formula  space group  system  functional  remark  result
bare Ir(111)  -  C atom (bonded to H and 2 C, and to Ir of the surface; one of 5 alike) of intact adsorbed aniline, coverage 0.98 per nm²  RPBE ΔSCF on r2SCAN+rVV10 geometries  not checked against measurements  ΔE<sub>B</sub>(C 1s) with Φ of the adsorbate-free surface added, referenced to the C site in gaseous PhNH2 bonded to H and 2 C at heavy-atom distances of 1.39 and 1.39 Å -0.20 eV
the gas-phase reaction Fe(CO)4(NMe3) → Fe(CO)3(NMe3) + CO  -  -  a collision-limit estimate on PBE0-D3(BJ)  not checked against measurements; a ground state's spin is unsure  log10 k<sub>∞</sub> (s⁻¹), upper bound, 200 °C 7.7; log10 k<sub>∞</sub> (s⁻¹), upper bound, 300 °C 9.8; log10 k<sub>∞</sub> (s⁻¹), upper bound, 400 °C 11.2
gas-phase electron-impact dissociative ionization IrHCl<sub>2</sub> + e⁻ → Cl⁺ + IrHCl + 2e⁻  -  -  CCSD(T)//ωB97X-D3(BJ)  not checked against measurements  thermochemical reaction threshold ΔE(0 K) 16.68 eV
Si<sub>2</sub>H<sub>6</sub>(ads) → 2 SiH<sub>3</sub>(ads) on Mo(110) with 10.7 preadsorbed F atoms per nm²  -  1.12 nm² cell  harmonic transition-state theory on r2SCAN+rVV10//rev-vdW-DF2  the same calculation in rev-vdW-DF2 missed its lab check on clean surfaces' barriers; the layer has a lower arrangement that the search missed; any barrier to entering the layer is left out; only an estimate, as no saddle converged; further bonds break past the saddle  log10 of the reactive sticking coefficient at 300 °C, neglecting site blocking by the layer 0.0
iridium monosilicide  #62  Ir lattice sites left vacant at random, 3.0 per 100 lattice sites, or 6% of the Ir sites  LDA on PBEsol geometries  -  density of states at the Fermi level 0.33 states/(eV atom)
InP(110)-supported Ir_2 cluster (bare support)  -  lowest form found, including any reaction with the surface  rev-vdW-DF2  the same calculation in r2SCAN+rVV10 missed its lab check; an atom lies within the surface; it reacts with the surface, and a lower structure may well be missing  per-atom dissociation energy of the supported cluster into isolated adatoms 1.57 eV; E/atom above the bulk metal 0.61 eV; per-atom atomisation energy of the adsorbed cluster into gas-phase atoms, leaving the clean slab 7.10 eV
amorphous SiO<sub>2</sub> surface bearing 4.1 OH groups per nm²  -  reaction C2H2N3* + H2 → triazole + H* at a full inhibitor layer of 1,2,4-triazole (bound by triazole + OH* → C2H2N3* + H2O; 3.4 per nm²), 1.45 nm² cell, gas at 10 Pa  transition-state theory on r2SCAN+rVV10  this method missed its lab check on layers' densities and losses; one patch of a glass that a learned potential made; the loss may only thin the layer; the slab has a lower form  lg(r<sub>net</sub> / s⁻¹) per site, competing pathways excluded, T = 150 °C -13.2; lg(r<sub>net</sub> / s⁻¹) per site, competing pathways excluded, T = 250 °C -10.3; lg(r<sub>net</sub> / s⁻¹) per site, competing pathways excluded, T = 350 °C -8.2; lg(r<sub>net</sub> / s⁻¹) per site, competing pathways excluded, T = 450 °C -6.8
otherwise clean Si(111)-2×2 with adatoms  -  reaction Cl* + H* → HCl(g) (recombinative desorption) at an adatom and the nearest rest atom (Ge-Cl and Ge-H), 1.54 nm² cell  r2SCAN+rVV10  not checked against measurements  reaction energy to the separated products 1.65 eV; energy of reaction to the adsorbed products (desorption not included) 1.65 eV; desorption energy of the volatile product -0.01 eV
mono-Cl-terminated Si(100)-(2×1) (one Cl bonded to each dimer atom)  -  etch step (*Ge)(*Si)SiCl2 + Cl2(g) → (*Si)SiCl3 + *GeCl (Cl2 breaking the Si-Ge back bond; once the site has reacted with 1 Cl2; Ge in place of one of the site's Si neighbours), 1.18 nm² cell  rev-vdW-DF2//r2SCAN+rVV10  not checked against measurements; includes the strain of a crowded layer  initial-state adsorption energy E<sub>ads</sub> (negative values indicate binding) -0.12 eV; reaction energy referenced to the separated reactants -2.19 eV
full-Heusler Ni<sub>2</sub>NbGa  -  r2SCAN structure  r2SCAN  the lattice has imaginary phonons at 295 K in one or more functionals  ⟨v<sub>F</sub>⟩ 3.97 ×10⁵ m/s
the gas-phase reaction Si(nBu)F3 → SiHF3 + C4H8  -  C4H8: 1-butene  CCSD(T)//PBE0-D3(BJ)  not checked against measurements  enthalpy of activation, ΔH‡, at T = 298 K for one step 337.7 kJ/mol
In-Ga-Zn oxide (amorphous, 1:3:2 metal atomic ratio)  -  Ga atom (bonded to 4 O; 2.39 Å from the defect) at interstitial H (charge -1; as a hydroxyl; nearest metals Ga at 2.4 Å, Ga at 2.5 Å, Ga at 2.5 Å, Ga at 2.7 Å and In at 3.3 Å)  LAK on r2SCAN geometries  such values missed their lab check; a learned potential made the glass; it may ionize in a larger cell; metals trap two of the electrons, and in HSE06 such forms are almost never as stable as charge +1; the sign means little, as η is near 1  ⁷¹Ga quadrupole coupling C_Q (eQV_zz/h) 15.9 MHz
a-SiOCN containing 11 at.% H (Si<sub>40</sub>O<sub>40</sub>N<sub>18</sub>C<sub>10</sub>H<sub>14</sub> cell)  -  reaction Si-N + H2O → Si-OH + H-N of one molecule with one Si-N bond, at one 1.68 Å bond picked for a low transition state, with the attacked Si bonded to 3 O and 1 N, and the leaving N to 1 H and 2 Si at angles of 118° and 125° to the bond  PBE0-D3(BJ) on r2SCAN+rVV10 geometries  the glass is a bond-switching model  calculated E<sub>g</sub> (Γ point, unreacted cell without the molecule) 6.46 eV; calculated E<sub>g</sub>(Γ) of the cell in the reactant complex 6.51 eV
gaseous CrF4  -  name: chromium tetrafluoride  ωB97M-V without VV10//ωB97X-D3(BJ)  not checked against measurements  static electronic polarizability (α<sub>xx</sub> + α<sub>yy</sub> + α<sub>zz</sub>)/3 5.04 Å3
anatase TiO2  -  (100) film at 0% biaxial strain, space group I41/amd  r2SCAN+rVV10  not checked against measurements  O contribution to the valence band maximum 0.97; Ti weight at the conduction band minimum (CBM) 0.98
PSG with a cation fraction P/(P + Si) of 1/9 (model Si<sub>32</sub>P<sub>4</sub>O<sub>74</sub>)  -  reaction Si-O + NH3 → Si-NH2 + H-O of one molecule with one Si-O bond, at one 1.62 Å bond picked as typical, with the attacked Si bonded to 4 O, and the leaving O to 2 Si at an angle of 131° to the bond  r2SCAN+rVV10  this method missed its lab check on reaction energies; the glass is a bond-switching model  energy of reaction from the separated gas molecule and glass, negative when energetically favored 0.92 eV